Computed values

magnesium telluromolybdate (No. 18) by HSE -> calculated smallest direct gap 4.28 eV, calculated electronic band gap E_g with SOC included 4.16 eV, calculated SOC-corrected minimum direct gap 4.25 eV
Cs4K2SbAs (No. 187) by r2SCAN+rVV10 -> energy separation between the two highest valence bands 0.04 eV
Pt2Ga5 (No. 15) by r²SCAN -> Drude plasma energy ħΩ_p 3.45 eV, RMS Fermi velocity 6.41 ×10⁵ m/s, ρλ 28.7 ×10⁻¹⁶ Ω m², plasma frequency along the direction where it is lowest 3.10 eV, largest intraband plasma frequency 4.02 eV, ρλ along the most favorable axis 24.1 ×10⁻¹⁶ Ω m²
Ba2Ir2ZnSn3 (Cm) by r²SCAN -> Fermi-level DOS including spin-orbit effects 0.44 per eV per atom
La2GaAs (No. 63) by r2SCAN+rVV10 -> shortest Ga–Ga distance 2.66 Å, closest La–As contact distance 3.02 Å
MgCoGe2 (No. 63) by r²SCAN -> ε″ (interband, 0.5 eV) 38, ε″ (interband, 0.75 eV) 19, ε″ (interband, 1 eV) 13, ε″ (interband, 1.25 eV) 21, ε″ (interband, 1.5 eV) 26, ε″ (interband, 2 eV) 24
La2ZrPt3Ge4 (P-4m2) by r²SCAN -> spectral reflectance R(λ) at 450 nm 46 %, spectral reflectance R(λ) at 550 nm 49 %, spectral reflectance R(λ) at 633 nm 53 %, spectral reflectance R(λ) at 650 nm 54 %
LiIn2GaF6 (No. 225) by r²SCAN -> avg. Bader vol. (Li) 3.5 Å^3, avg. Bader vol. (In) 22.9 Å^3, avg. Bader vol. (Ga) 6.5 Å^3, avg. Bader vol. (F) 13.6 Å^3